First-principles data

compound  symmetry  method  result  experiment
PdIrTh  I4/mmm, tetragonal  DFT-r2SCAN  ρ 14.24 g/cm³; cohesive energy of the solid 6.53 eV per atom; density of states at the Fermi energy 0.528 per eV per atom  -
AlPt2Ca5  I4/mcm, tetragonal  DFT-r2SCAN  ρ 4.98 g/cm³; formation energy ΔEcp relative to the most competing phases 188 meV atom⁻¹; cohesive energy of the solid 3.70 eV per atom; density of states at the Fermi energy 0.64 per eV per atom  -
AgTlCs2Cl6  Fm-3m, cubic  r2SCAN+rVV10  ρ 4.52 g/cm³; formation energy ΔEcp relative to the most competing phases -29 meV atom⁻¹; cohesive energy of the solid 3.05 eV per atom; density of states at the Fermi energy 0.03 per eV per atom  -
VW2ReB4  Pmm2  DFT-r2SCAN  ρ 13.59 g/cm³; density of states at the Fermi energy 0.49 per eV per atom  -
PrOI  P4/nmm  DFT-PBE  ρ 5.32 g/cm³; formation energy ΔEcp relative to the most competing phases -180 meV atom⁻¹  -
PdSc  Pnma, orthorhombic  DFT-r2SCAN  ρ 6.80 g/cm³; formation energy ΔEcp relative to the most competing phases 22 meV atom⁻¹; cohesive energy of the solid 4.95 eV per atom; density of states at the Fermi energy 0.57 per eV per atom  -
Al3TiZr2Si4  Cmmm, orthorhombic  DFT-PBE  ρ 4.32 g/cm³; formation energy ΔEcp relative to the most competing phases -1 meV atom⁻¹; cohesive energy of the solid 5.19 eV per atom; density of states at the Fermi energy 0.23 per eV per atom  -
CdTiO3  Pmc21  DFT-r2SCAN  ρ 6.28 g/cm³; formation energy ΔEcp relative to the most competing phases 26 meV atom⁻¹; cohesive energy of the solid 5.38 eV per atom  CdTiO3 (perovskite, Pnma): density 6.32 g/cm³